crystal  symmetry  system  functional  remark  result  experimental value
Hg4SiGe3Te4  P3m1  -  LDA (VWN)  doubtful  mean density of states in a window of roughly ±0.4 eV centred on E_F 0.199 states/eV per atom  -
IrRhPt10  I4/mmm  -  LDA  -  mean density of states in a window of roughly ±0.4 eV centred on E_F 1.485 states/eV per atom  -
MgHfAg4  Cmmm, No. 65  -  HSE03  -  mean density of states in a window of roughly ±0.4 eV centred on E_F 0.349 states/eV per atom  -
CuAgB2Se4  P-1  -  GAM  -  mean density of states in a window of roughly ±0.4 eV centred on E_F 0.235 states/eV per atom  -
Ti2NbIn  Cmmm, No. 65  -  optB86b-vdW  -  mean density of states in a window of roughly ±0.4 eV centred on E_F 1.115 states/eV per atom  -
TiCu  Cmmm, No. 65  -  HISS  -  mean density of states in a window of roughly ±0.4 eV centred on E_F 0.679 states/eV per atom  -
ordered HfSb0.75As0.25Bi  I4mm, No. 107  -  PBEsol  -  mean density of states in a window of roughly ±0.4 eV centred on E_F 0.322 states/eV per atom; largest normal-mode wavenumber at the simulation cell's Brillouin-zone center 176.6 cm⁻¹; energy relative to the composition-weighted average of HfAsBi and HfSbBi in their P4/nmm forms 18.93 meV per atom  -
Nb4Rh4Bi3Sb  P-43m, No. 215  -  r²SCAN  doubtful: two programs disagree under PBEsol  mean density of states in a window of roughly ±0.4 eV centred on E_F 0.746 states/eV per atom; maximum local spin moment 1.526 μB  -
Ti3MoCuNi  I4/mmm, No. 139  +2% equibiaxial strain in (110), other strain components zero  r²SCAN+rVV10  -  mean density of states in a window of roughly ±0.4 eV centred on E_F 1.068 states/eV per atom; E_strain 11.64 meV per atom; average of the two in-plane principal stresses (tension taken as positive) 6.289 GPa  -
W2OF8  C2/m  +3.6% biaxial strain in the (001) plane  rVV10  -  mean density of states in a window of roughly ±0.4 eV centred on E_F 0.491 states/eV per atom; E_strain 2.456 meV per atom; average of the two in-plane principal stresses (tension taken as positive) 0.618 GPa  -
Eu6STe5  C2/m  -  PBEsol  -  mean density of states in a window of roughly ±0.4 eV centred on E_F 2.992 states/eV per atom; spin polarisation near the Fermi level 97.19 %; maximum local spin moment 6.835 μB  -
Co2RhNi3Mg6  Immm, No. 71  +2% equibiaxial strain in (001), other strain components zero  HSE06  -  mean density of states in a window of roughly ±0.4 eV centred on E_F 0.374 states/eV per atom; E_strain 7.857 meV per atom; average of the two in-plane principal stresses (tension taken as positive) 4.474 GPa  -
CrCu3Te2Se2  Cmm2, No. 35  -  HSE06  -  mean density of states in a window of roughly ±0.4 eV centred on E_F 0.359 states/eV per atom; spin polarisation near the Fermi level 40.64 %; maximum local spin moment 2.751 μB; energy relative to the composition-weighted average of CrCu3Se4 and CrCu3Te4 in their P-43m forms 1.131 meV per atom  -
MoPt3Zn2  P4/mmm, No. 123  -  HSE06  -  mean density of states in a window of roughly ±0.4 eV centred on E_F 0.346 states/eV per atom  -
Ir6Zn3Al2Ga  Immm, No. 71  +2.4% shear, axes [001] and [010]  MS-PBEl  -  mean density of states in a window of roughly ±0.4 eV centred on E_F 0.323 states/eV per atom  -
NiTaO4  I-4m2  -  r²SCAN  doubtful: a missing or small moment may come from starting with too little spin, or none  mean density of states in a window of roughly ±0.4 eV centred on E_F 0.251 states/eV per atom; largest normal-mode wavenumber at the simulation cell's Brillouin-zone center 898.5 cm⁻¹  -
Y2Ag5PtP2  Fmm2, No. 42  -  r²SCAN  -  mean density of states in a window of roughly ±0.4 eV centred on E_F 0.292 states/eV per atom; largest normal-mode wavenumber at the simulation cell's Brillouin-zone center 331.5 cm⁻¹; energy relative to the composition-weighted average of YPt3P and YAg3P in their P4mm forms 16.00 meV per atom  -
ordered HfS0.6SeTe0.4  P3m1, No. 156  biaxially strained by +3% in the (0001) plane  rVV10  -  mean density of states in a window of roughly ±0.4 eV centred on E_F 0.246 states/eV per atom; E_strain 15.83 meV per atom; average of the two in-plane principal stresses (tension taken as positive) 3.255 GPa  -
SrCaP  P2/m, No. 10  -  rVV10  -  mean density of states in a window of roughly ±0.4 eV centred on E_F 0.551 states/eV per atom; largest normal-mode wavenumber at the simulation cell's Brillouin-zone center 277.0 cm⁻¹; energy relative to the composition-weighted average of Sr2P and Ca2P in their R-3m forms 1.791 meV per atom  -
AlB2-type zirconium diboride  -  -  HISS  -  mean density of states in a window of roughly ±0.4 eV centred on E_F 0.090 states/eV per atom  -
Mg6Hf2ZrIn3  C2/m, No. 12  -  HSE06  -  mean density of states in a window of roughly ±0.4 eV centred on E_F 0.358 states/eV per atom  -
Ag2Al  Cmcm, No. 63  -  PBEsol+D3(BJ)  -  mean density of states in a window of roughly ±0.4 eV centred on E_F 0.267 states/eV per atom  -
NiFe  C2/m, No. 12  -  HSE06  doubtful: it relaxed to a cell whose proportions differ from the given one's by over 8%  mean density of states in a window of roughly ±0.4 eV centred on E_F 0.295 states/eV per atom; spin polarisation near the Fermi level -27.96 %; maximum local spin moment 3.429 μB  Fe0.5Ni0.5 (alloy, Fm-3m): ordered moment = 2.54 μB (single crystal, for Fe, 300 K, disordered, neutron scattering)
MgCd2Ge3As6  C2, No. 5  -  PBEsol  -  mean density of states in a window of roughly ±0.4 eV centred on E_F 0.212 states/eV per atom; G_Hill 21.53 GPa; VRH Young's modulus 57.45 GPa; largest normal-mode wavenumber at the simulation cell's Brillouin-zone center 310.6 cm⁻¹; Voigt-Reuss-Hill Poisson ratio ν_VRH 0.334; longitudinal sound speed in the polycrystalline material 4.118 km/s  -